When the reaction AlH(CH3)2* → AlH(CH3)* + CH3* on Al/Ni-terminated NiAl(110) precovered with 2.4 dmap per nm² (1.64 nm² cell, dmap: 1-dimethylamino-2-propoxide) is calculated with RPBE//rev-vdW-DF2 (remark: the layer has a lower arrangement that the search missed; any barrier to entering the layer is left out), the transition-state energy referenced to the vapor-phase reactant is -0.26 eV. When dissolved Sn in RhSi (space group Pnma) (rich limits set by the pure elements or spontaneous vacancies, ignoring other compounds) is calculated with PBEsol on r²SCAN geometries (remark: not checked against measurements), the activation energy for interstitial diffusion at equilibrium under Rh-rich conditions, referenced to the most stable site is 6.17 eV and the activation energy for interstitial diffusion at equilibrium under Si-rich conditions, referenced to the most stable site is 4.40 eV. We ran rev-vdW-DF2 on r²SCAN+rVV10 geometries on the reaction As-Se + HF → As-F + H-Se of one molecule with one As-Se bond in amorphous-phase As2Se3 (for one representative 2.4 Å As–Se bond, attacked As coordinated by 3 Se, leaving Se by 2 As, As–Se–As angle 106°) (remark: not checked against measurements; a learned potential made the glass) and found that its energy of the pre-reaction complex relative to the gas-phase molecule and the bare glass is -0.26 eV. We ran rev-vdW-DF2 on the reaction Rh(acac)(cod)* → Rh(CH3C(O)CHC(CH2)O)(cod)* + H* on Rh(211) precovered with 7.9 O per nm² (1.78 nm² cell, acac: acetylacetonate, cod: 1,5-cyclooctadiene) (remark: this method missed its lab check on clean surfaces' barriers) and found that its transition-state energy referenced to the vapor-phase reactant is -0.25 eV. We ran PBEsol on rescaled r²SCAN geometries on diffusion of interstitial argon in cubic Al2Pt (space group Fm-3m) (in its equilibrium configuration Ar kicks out a host Pt atom and occupies its site) (remark: not checked against measurements; the lowest interstitial has a host atom off its site, which may take a high barrier to reach; in the undisturbed crystal it would dissolve less, bind to vacancies much more strongly and perhaps move faster; the saddle has a very soft mode, so its vibrations are rough; reaching this path from the most stable site may cost more) and found that its activation energy for three-dimensional migration including r2SCAN zero-point energy is 1.64 eV. We ran r²SCAN ΔSCF on r²SCAN+rVV10 geometries on a Cl atom (bonded to Ga of the surface) of reacted AlCl3 (split into AlCl2 (on Ga and O) and Cl (on Ga)) on bare β-Ga2O3 (010) surface (θ = 0.73 nm⁻²) (remark: not checked against measurements; the surface is metastable, as it has a lower form; other products may be lower) and found that its ΔBE(Cl 2p3/2) vs. Cl bonded to Al in AlCl3(g) is -2.16 eV, its ΔBE_initial(Cl 2p3/2) vs. Cl bonded to Al in AlCl3(g) is -0.67 eV and its Cl 2p3/2 BE shift due to final-state effects, referenced to Cl bound to Al in AlCl3 vapor is -1.49 eV. We ran LDA on r²SCAN+rVV10 geometries on a vacuum-separated HfO2 (100) slab containing 2 cation planes and constructed from the antipolar orthorhombic structure (space group Pbca) (orientation given in the axes of a 10.0 × 5.2 × 5.0 Å cell, both faces clean) (remark: not checked against measurements; it may have no barrier to the lower form; only metastable) and found that its specific surface energy (mean of both faces) is 2.00 J/m^2, its total energy relative to the bulk m-phase (P21/c) is 1666.8 meV per cation and its magnitude of the vacuum potential step across the slab is 0.00 eV. We ran r²SCAN+rVV10 on polar o-Hf0.5Zr0.5O2 with 12.5% of the cations replaced by Ti (in-plane lattice fixed to the polar phase's (111) plane at 0% biaxial strain, most stable orientation of this phase, one Hf14Zr14Ti4O64 special quasirandom structure) and found that its Ti effective coordination number is 6.0, its d_mean(Ti), bond length is 2.011 Å, its Hf effective coordination number is 6.7, its d_mean(Hf), bond length is 2.126 Å, its Zr effective coordination number is 6.7 and its d_mean(Zr), bond length is 2.139 Å. When diffusion of W along the Σ9 (221)[1-10] symmetric tilt grain boundary of fcc Ir is calculated with PBEsol (remark: the same calculation in r2SCAN missed its lab check), the energy difference between substitutional W and the most stable state of W there is 0.00 eV, the substitutional tungsten–iridium vacancy pair energy relative to the most stable tungsten state there is 1.55 eV and the ΔE of the W interstitial or interstitialcy vs. the most stable W configuration there is 3.01 eV. We ran HSE06 on r²SCAN+rVV10 geometries on wurtzite ZnO:Al with 12.5% cation-site substitution and 6.25% of cation sites vacant for charge compensation (cell and ions relaxed to zero stress, single Zn39Al6O48 SQS cell) (remark: this method missed its lab check) and found that its calculated energy gap (counting any defect levels) is 2.60 eV. When an interstitial platinum atom in 4H-CSi (4H polytype, charge -2, atom: C with 3 Si at 1.80 to 1.86 Å and 1 Pt at 2.04 Å, 2.0 Å from the defect) is calculated with r²SCAN ΔSCF (remark: such values missed their lab check), the ΔEB(C 1s) relative to the same site in the perfect lattice is -1.54 eV, the C 1s core-level binding energy shift relative to the average over C sites in the perfect crystal is -1.57 eV, the C 1s initial-state CLS vs. the equivalent site in defect-free bulk is -1.16 eV and the ΔEB(C 1s) due to final-state effects (vs. the same site in the pristine host) is -0.38 eV. When bulk BAs (F-43m) in which Be substitutes for 3.12% of the B (N_Be = 1.1×10²¹ cm⁻³) (periodic neutral impurities, r2SCAN lattice of the undoped host, spin-orbit coupling neglected) is calculated with TASK on r²SCAN geometries (remark: not checked against measurements), the Fermi level position below the VBM in a rigid-band model of the undoped host with the same number of holes is 0.440 eV and the electronic density of states at EF from the undoped band structure, held rigid with the same number of valence band holes is 4.2e+21 per eV per cm³. We ran r2SCAN on a Ga atom (bonded to 5 O; 3.64 Å from the defect) at interstitial H (charge -1; as H on metal; nearest metals Zn at 1.8 Å, Zn at 1.8 Å, Zn at 2.6 Å, Zn at 2.8 Å and Zn at 2.8 Å) in amorphous Ga-Zn oxide (Ga:Zn = 1:5) (remark: not checked against measurements; a learned potential made the glass; usually not the lowest form at this charge; without the cell's charged background, about 0.2 eV higher per unit of positive charge; with the core hole its sign may differ) and found that its ΔEB(Ga 1s, initial state) with respect to the pristine-film Ga average is 0.06 eV and its initial-state Ga 1s core-level binding energy shift relative to the same atom in the defect-free structure is -0.09 eV. We ran r2SCAN on the nitrogen-hydrogen pair (N_O–H_i) in c-In2O3 (M_tot = 0 μ_B at q = +2, M_tot = 1 μ_B at q = +1, metastable state at q = +2) (remark: one charge is never the lowest (negative U); one vibration describes it poorly; such values missed their lab check) and found that its ħω_eff, charge state q = +2, along the +2/+1 configuration coordinate is 54 meV and its ħω_eff, charge state q = +1, along the +2/+1 configuration coordinate is 36 meV. We ran HSE06 on Ga_Al near the Al2O3/GaN(0001) interface (4.8 Å into the amorphous Al2O3 from interface 1, the Ga face, (0001), of GaN against Al2O3, at a site bonded to 4 O, Fermi level at the VBM of GaN, against α-Ga and fcc Al) (remark: one site in one model; a hybrid's energy for a metal is a doubtful reference; not checked against measurements) and found that its E_form(q = 0) is 2.73 eV, its E_form(q = -1) is 6.63 eV and its E_form(q = -2) is 9.59 eV. We ran PBE0-D3(BJ)//ωB97X-D3(BJ) on the gas-phase ligand exchange Ti(C2H5)2F2 + Zn(C2H5)2 → Ti(C2H5)3F + Zn(C2H5)F (remark: not checked against measurements) and found that its enthalpy change of the reaction at 298 K is 106.6 kJ/mol. We ran r²SCAN+rVV10 on the reaction Y* + 3 F* + 3 HNMe2(g) → Y vacancy + Y(NMe2)3(g) + 3 HF(g) at a top Y atom (originally bonded to 3 O and 3 F) on fluorinated bixbyite Y2O3(111), with 3.1 F per nm² (1.94 nm² cell) (remark: this method missed its lab check on which materials etch) and found that its energy of the overall reaction per atom removed is 13.10 eV. We ran RPBE//rev-vdW-DF2 on Ti(CH3CH(CH2)O)(CH3CH(CH3)O) adsorbed on Si/Ti-terminated Ti5Si3(0001) (remark: the same calculation in rev-vdW-DF2 missed its lab check; the program warned about an electronic state) and found that its formation energy relative to Ti(s), CH4(g), H2O(g) and H2(g) is 2.29 eV. When orthorhombic AlLu2Ni2 (space group Immm) is calculated with r²SCAN with spin–orbit coupling + Boltzmann transport (remark: the same calculation in r2SCAN missed its lab check), the a-axis phonon-limited resistivity at 295 K is 10.7 μΩ cm, the phonon-limited electrical resistivity along b at 295 K is 46.2 μΩ cm, the electrical resistivity due to phonon scattering at 295 K, current along c is 23.3 μΩ cm and the average electrical resistivity over crystal directions at 295 K, phonon scattering only is 19.0 μΩ cm. When gaseous Ir(C4H6) (name: (butadiene)iridium) is calculated with G0W0@ωB97X-D3(BJ)//ωB97X-D3(BJ) (remark: not checked against measurements), the binding energy of occupied level 1 counted down from the HOMO, degenerate levels counted once is 6.4 eV, the binding energy of occupied level 2 counted down from the HOMO, degenerate levels counted once is 7.5 eV, the binding energy of occupied level 3 counted down from the HOMO, degenerate levels counted once is 7.7 eV, the binding energy of occupied level 4 counted down from the HOMO, degenerate levels counted once is 8.0 eV, the binding energy of occupied level 5 counted down from the HOMO, degenerate levels counted once is 8.2 eV and the binding energy of occupied level 6 counted down from the HOMO, degenerate levels counted once is 8.5 eV. We ran r2SCAN on titanium substituting for hafnium in cubic CHf (space group Fm-3m) and found that its net Bader charge of titanium is 1.81 e, its atomic magnetic moment of titanium is 0 μB, its relaxation volume is -4.2 Å3 and its minimum Ti-C distance is 2.28 Å. We ran HISS on Sb on Hf's site in HfZrO4 (space group Pc) (net spin 1 μB at charge 0 and 0 μB at charge -1) (remark: one charge is never the lowest (negative U); the host also self-traps holes; such values missed their lab check) and found that its Eem^vert (h⁺ capture, initial q = -1) is 2.23 eV and its vertical photoionization energy for hole emission from charge state 0 is 4.86 eV. When thermal ALD of RuAl on Al/Ru-terminated RuAl(110) from Ru(Me-amd)2(CO)2, then AlH3(N(CH3)3) (doses: 10 Pa for 2 s then 100 Pa for 10 s, with 5 s purges, Me-amd: N,N'-dimethylacetamidinate) is calculated with a mean-field microkinetic model on rev-vdW-DF2 (worse than guessing on published processes) (remark: this model missed its lab check; the precursor already loosens a ligand as it lands; the model has no sink for the precursor's carbon, so any that stays limits growth; the cycles deposit an excess of the co-reactant's metal, off the film's composition, with solid C favoured; the co-reactant alone keeps depositing its own metal), the net Al growth per cycle at 400 °C is 1.1e+07 atoms/nm² and the net Ru growth per cycle at 400 °C is 1.5 atoms/nm². When the band of the antisymmetric Al-O stretch of O bonded to three Al and Mo (mixed with the Al-F stretch of F bonded to Al and Mo; the lower in wavenumber of 2 such; one mode per cell) at the reacting site after the step MoF6 → MoF5* + F* on bare α-Al2O3(0001) (1.4 nm² cell) is calculated with PBEsol (remark: not checked against measurements; the product may have lower forms; less sure, as it couples to atoms that were held), the IR band intensity per simulation cell (electric field along the surface normal) is 6.3 km/mol.